Simulation summary

compound & symmetry & case & method & pairing energy (energy cost of separating the pair) for In$_{Ge}^{-}$ + Sn$_{Ge}^{0}$ ⇌ (In$_{Ge}$–Sn$_{Ge}$)$^{-}$ [eV] \\
\hline
diamond-cubic Ge & Fd-3m & In on Ge's site next to Sn on Ge's site & hybrid DFT (HSE06) & -0.16 \\